DFT results

compound & system & method & remark & result \\
\hline
hydroxyl-covered (0001) face of alpha-Al2O3 bearing 15.3 bridged OH groups per square nanometre & C atom (in a molecule with no bond to the surface; bonded to H, 2 C and Ru; C-C 1.43 to 1.52 Å, C-Ru 2.16 Å; one of 4 alike) of intact adsorbed (benzene)(1,3-cyclohexadiene)ruthenium, at a coverage of 0.73/nm² & PBEsol ΔSCF on r2SCAN+rVV10 geometries & its lab check passed, but had no case like this & C 1s core ionization energy (relative to the vacuum level of the surface with no adsorbate, calibrated using one experimental peak) 288.50 eV \\
bare Pt(111) & C atom (bonded to 3 H and N; one of 8 alike) of intact adsorbed Hf(NMe2)4, coverage 0.94 per nm² & RPBE ΔSCF on r2SCAN+rVV10 geometries & its lab check passed, but had no case like this & BE(C 1s) relative to the Fermi edge with single-line experimental calibration 284.60 eV \\